According to r²SCAN on HSE06 geometries, the Y-W pair (Y_Hf–W_Hf) in monoclinic HfO₂ (space group P2₁/c, monoclinic) (charge -1, spin 1, about C1 symmetry, nucleus: W with 7 O at 1.99 to 2.19 Å, part of the defect and with the most spin) (remark: transition-metal guests' couplings missed their lab check; the orbital term is left out, and may be large; the isotropic part lacks core polarization; in a test radical the isotropic part was over 25% off the all-electron value) has an axial ¹⁸³W hyperfine coupling b (A∥ = a + 2b) of 8.73 MHz.